## PtPdSi2 (Pmc21)
PBE results
density of states within about 0.4 eV of the Fermi energy: 0.266 states/eV per atom

## Nb2Mo4IrPt (Pm)
PW91 results
density of states within about 0.4 eV of the Fermi energy: 1.068 states/eV per atom

## Co2Ni2SiGe3 (P1), 2/2 superlattice
PBE results
density of states within about 0.4 eV of the Fermi energy: 0.398 states/eV per atom

## Mn3Fe3SnGe (P3m1), 2/2 superlattice
PBEsol results
remark: doubtful
density of states within about 0.4 eV of the Fermi energy: 0.930 states/eV per atom
spin polarization near the Fermi level: 8.72 %

## CoPtGeSi (P4mm)
PBEsol results
remark: doubtful
density of states within about 0.4 eV of the Fermi energy: 0.529 states/eV per atom

## YTaSiGe (Pmc21), 1 + 1 superlattice
r²SCAN+rVV10 results
density of states within about 0.4 eV of the Fermi energy: 0.311 states/eV per atom

## Ni6FePt (Fm-3m), 1/1 superlattice
SCAN results
density of states within about 0.4 eV of the Fermi energy: 0.758 states/eV per atom
spin polarization near the Fermi level: -57.92 %
highest spin magnetic moment among all atomic sites: 3.264 μB

## CdNiO2 (P3m1)
LDA results
density of states within about 0.4 eV of the Fermi energy: 0.613 states/eV per atom
spin polarization near the Fermi level: -60.95 %
highest spin magnetic moment among all atomic sites: 1.325 μB